First-principles data

formula; space group; system; theory; result
Cu6InO8Cl; Fm-3m; neutral B interstitial, 32-atom cell; GGA-PBEsol; density of states N(E) averaged over approximately EF ± 0.4 eV 0.431 states/eV per atom
TiCu2Ni3; Imm2; -; optB88-vdW; volume 12 Å³/atom